Calculated properties

MnTaMoIr (F-43m) by r2SCAN meta-GGA (remark: doubtful) → elastic stiffness c12 163.6 GPa, elastic stiffness c44 127.1 GPa, maximum site-projected spin moment 3.626 Bohr magnetons, polycrystalline Poisson's ratio ν (Hill average) 0.286, longitudinal sound velocity v_l (polycrystalline) 5.156 km s⁻¹, S-wave velocity of the polycrystalline material 2.822 km s⁻¹